Simulation summary

HSE06 at r²SCAN's lattice gives a N_O center in theta-Al2O3 (net charge +2, oxygen site of coordination number 3, defect symmetry C1) a bond length N-O (at the defect) of 1.371 Å.